First-principles data

crystal	space group	case	functional	remark	result
Hf2Br6Cl (001) surface	C2/m	against: TiO2	HSE06, with the vacuum from r2SCAN+rVV10	-	ionisation energy by HSE06 5.07 eV; electron affinity by HSE06 3.95 eV
Cu3NbTe2S2	Cmm2	interstitial H	the study of a defect (r2SCAN+rVV10, against HSE06's band edges)	-	defect's formation energy in mid-gap, under the growth that favours it 1.95 eV; formation energy of interstitial H⁺ at the valence-band top 1.34 eV
AlAs on GaAs at −1% strain, cation first	-	-	VASP (LAK)	positive if it keeps its carrier in the second material	valence band offset 0.589 eV; conduction band offset -0.0437 eV
CdGa2O4	Pnma	-	r2SCAN	-	volume 10.2 Å³ per atom